DFT results

| compound | space group | case | method | remark | specific surface energy [J m-2] |
|---|---|---|---|---|---|
| Cs₂Cu₆S₅ | I4/mmm | (105) surface | DFT-r2SCAN | perhaps lowered by a distortion | 0.29 |
| Ni5Be6 | Immm | (114) surface, no spin | DFT-r2SCAN | - | 2.50 |
| La₂Th | P6/mmm | (101̄1) surface | r²SCAN+rVV10 | - | 1.04 |
| Cu₄LaPt | F4̄3m | (311) surface | DFT-r2SCAN | - | 1.29 |
| Li3TaO4 | Pmn21 | (230) surface | DFT-r2SCAN | - | 0.57 |
| CuInPt₂Sn₂Ti₃ | Imm2 | (100) surface | DFT-r2SCAN | - | 1.84 |
| FO₂V | Pcca | (012) surface | r²SCAN+rVV10 | - | 0.25 |
| Gd5IrTe4 | I4/m | (100) surface | r²SCAN+rVV10 | - | 0.83 |
| Re₅Sc₂Zr | R3̄m | (011̄1) surface | DFT-r2SCAN | - | 2.84 |
| GeSiZr | Cmcm | (130) surface | DFT-PBEsol | - | 1.61 |
| Ba₂MgSe₃ | Pnma | (111) surface | r²SCAN+rVV10 | - | 0.69 |
| Al₂CS | P3̄m1 | (0001) surface | DFT-r2SCAN | - | 0.03 |
| BaCuSi | P6₃/mmc | (202̄3) surface | r²SCAN+rVV10 | - | 0.88 |
| As₇CIn₇S₃₂Sn | P1 | (010) surface | r²SCAN+rVV10 | - | 0.43 |
| AgAl₂F₇ | P1̄ | (110) surface | DFT-r2SCAN | - | 0.58 |
| CuLaSeTe | P3m1 | (0001) surface | r²SCAN+rVV10 | may be polar | 0.45 |